DFT results

Task: estimate the DFT (r2SCAN) result for a (100) slab of CoPSe (P2₁/c) (5.5 Å slab).
Answer: vacuum work function 4.91 eV

Q: What does vdW-DF2 give for the (10-10) surface of Ir2B3 (P63/mmc) (5.4 Å film)?
A: The vacuum work function is 5.43 eV.